Computed values

monoclinic Hf<sub>5</sub>Nb<sub>3</sub>CN<sub>7</sub> (Pm, no. 6), neutral C self-interstitial, 32-atom supercell, referenced to the pure elements; r2SCAN; formation energy: 4.66 eV
monoclinic MgHg<sub>3</sub>ZnTe<sub>5</sub> (Cm, no. 8), I substituting for Te (site 3 of 5), substituted fraction x = 1/15; HSE06 (remark: doubtful: it includes the strain energy of another functional's geometry); substitution energy: 0.83 eV
monoclinic Fe<sub>2</sub>Co<sub>3</sub>Pt<sub>2</sub>Ni (C2, no. 5), Ag substituting for Ni, substituted fraction x = 1/4; EV93; density of states within about 0.4 eV of the Fermi level: 0.853 states/eV per atom; spin polarisation near the Fermi level: -58.94 %; net spin moment of the cell: 48.31 μB; largest spin moment on one atom: 2.920 μB
trigonal Li<sub>2</sub>HfBr<sub>6</sub> (P-31m, no. 162), freestanding sheet, 1 ML; r2SCAN+rVV10; electron affinity: 3.82 eV
(100) tetragonal CsGdTe<sub>4</sub> surface (P4/nbm, no. 125), film thickness 10.2 Å; HSE06; electron affinity: 3.35 eV
cubic Ir<sub>2</sub>Si (Fm-3m, no. 225); PBEsol; bulk modulus: 277 GPa
Y4CS3 (I4/mmm), (100) surface, 10.8 Å film; HSE06; density of states within about 0.2 eV of the Fermi level: 0.251 states/eV per atom
(10-10) hexagonal CaCuAs surface (P-62m, no. 189), film thickness 17.5 Å; PBEsol (remark: doubtful); work function: 2.40 eV
Ti4FeNi (Cmmm), (010) surface, 14.3 Å film; r2SCAN (remark: doubtful); calculated band gap: 0.00 eV
orthorhombic La<sub>2</sub>RhIn<sub>8</sub> (Cmmm, no. 65); r2SCAN+SOC; density of states within about 0.4 eV of the Fermi level: 0.391 states/eV per atom
orthorhombic Ti<sub>3</sub>CrN<sub>4</sub> (Pmmm, no. 47), neutral Ti vacancy (site 2 of 2), 32-atom supercell, referenced to the pure elements; HSE06 (remark: doubtful: it includes the strain energy of another functional's geometry); formation energy: 2.88 eV
tetragonal HfTiGe (P4/nmm, no. 129), neutral antisite Ti on the Ge sublattice, cell size N<sub>atoms</sub> = 24; HISS; density of states within about 0.4 eV of the Fermi level: 0.573 states/eV per atom
(101) tetragonal Ir<sub>5</sub>ZnAl<sub>4</sub> surface (P4/mmm, no. 123), film thickness 11.7 Å; r2SCAN; density of states within about 0.2 eV of the Fermi level: 0.298 states/eV per atom
SrAgBi (P63mc), (11-20) surface, 9.8 Å film; PBEsol; ionization energy: 3.58 eV
YMn₆Ge₆ (P6/mmm), (10-11) slab, thickness t = 7.7 Å; r2SCAN; density of states within about 0.2 eV of the Fermi level: 0.606 states/eV per atom; spin polarisation near the Fermi level: -12.50 %; largest spin moment on one atom: 3.967 μB
trigonal PdAl<sub>6</sub>Ge<sub>2</sub> (P31m, no. 157); r2SCAN; density of states within about 0.4 eV of the Fermi level: 0.299 states/eV per atom
(100) tetragonal Mg<sub>6</sub>AuGa surface (I4/mmm, no. 139), film thickness 4.9 Å; HSE06 (remark: doubtful: it includes the strain energy of another functional's geometry); surface energy: 0.65 J/m2
(110) tetragonal Au<sub>5</sub>Cu<sub>3</sub> surface (P4/mmm, no. 123), film thickness 6.0 Å; HSE06; work function: 4.86 eV
triclinic YZr<sub>4</sub>O<sub>9</sub> (P1, no. 1), S substituting for O (site 4 of 9), 11.1% S doping; HSE06; density of states within about 0.4 eV of the Fermi level: 0.183 states/eV per atom
β-uranium sesquinitride; r2SCAN; density of states within about 0.4 eV of the Fermi level: 0.635 states/eV per atom; spin polarisation near the Fermi level: 97.46 %; largest spin moment on one atom: 1.252 μB
(100) monoclinic Ca<sub>3</sub>PdZn<sub>8</sub> surface (C2/m, no. 12), film thickness 4.4 Å; PBEsol; work function: 3.40 eV
(001) orthorhombic Au<sub>5</sub>Ag<sub>6</sub>Zn surface (Immm, no. 71), film thickness 12.0 Å; BEEF-vdW; work function: 4.74 eV
tetragonal Zr<sub>5</sub>MnSb<sub>2</sub> (I4/mcm, no. 140); SevenNet-0 (machine-learned potential); shear modulus (Hill average): 30.30 GPa; Young's modulus (Hill average): 82.55 GPa; elastic constant C11: 154.1 GPa; elastic constant C12: 90.67 GPa; elastic constant C13: 70.43 GPa; elastic constant C33: 134.3 GPa
rhombohedral Lu<sub>3</sub>TeSe<sub>2</sub>H<sub>3</sub> (R32, no. 155); PBEsol; longitudinal speed of sound in a polycrystal: 4.366 km/s; transverse speed of sound in a polycrystal: 2.696 km/s; elastic Debye temperature: 352.1 K
orthorhombic BaEuH<sub>2</sub>Cl<sub>2</sub> (Imma, no. 74); r2SCAN; mean electron effective mass: 0.59 m_e
Fe3Al2Ge (P63/mmc); r2SCAN; lattice constant a: 4.874 Å; lattice constant c: 7.561 Å
monoclinic Cs<sub>2</sub>Cd<sub>2</sub>OSe<sub>2</sub> (C2/m, no. 12); HSE06; calculated smallest direct gap: 2.510 eV
(110) tetragonal Al<sub>2</sub>SbBi surface (I-42d, no. 122), film thickness 17.7 Å; HSE06; surface energy: 0.54 J/m2
hexagonal ScRh<sub>6</sub>P<sub>4</sub> (P-6, no. 174), Ag substituting for Rh (11-fold site), substituted fraction x = 1/18; optB88-vdW; density of states within about 0.4 eV of the Fermi level: 0.449 states/eV per atom
hexagonal ZrCuAl (P-6m2, no. 187), neutral antisite Cu on the Al sublattice, cell size N<sub>atoms</sub> = 36; PBEsol; density of states within about 0.4 eV of the Fermi level: 0.699 states/eV per atom
hexagonal CsScS<sub>2</sub> (P6<sub>3</sub>/mmc, no. 194); PBEsol; static dielectric constant: 14.9
cubic Ti<sub>6</sub>Al<sub>2</sub>O (Fm-3m, no. 225), neutral O vacancy, 36-atom supercell, referenced to the pure elements; SCAN+rVV10 (remark: doubtful: it includes the strain energy of another functional's geometry); formation energy: 6.31 eV